Ba2LaAg3O7 (space group Pmmm) | MACE-MPA-0 (machine-learned potential) | formation energy from the elements -1.65 eV/atom